* Sc$_{2}$STe$_{2}$ (space group Cm), nanosheet, 2-layer-thick film: r2SCAN+D3(BJ) cleavage energy 0.3 J/m2
* YHBrI (space group P6$_{3}$mc), nanosheet, 2-layer-thick film: rVV10 cleavage energy 0.3 J/m2
* MoReSe4 (space group Cm), sheet, 1 layer: r2SCAN+D3(BJ) cleavage energy 0.5 J/m2
* Po3Bi2 (space group R-3m), sheet, 2 layers: rev-vdW-DF2 cleavage energy 0.4 J/m2